CoSiTa4 in I422 (under uniaxial strain of -0.8% in the [110] direction) was studied in PET-OMat-S (machine-learned potential), where its lowest optical-branch frequency at the BZ center (negative for an imaginary mode) equals 73.85 1/cm.